With r2SCAN+rVV10, we obtain for BaAs₂S₄ (P1) a band centre from the valence band top (filled shells, S 3p) of -2.29 eV.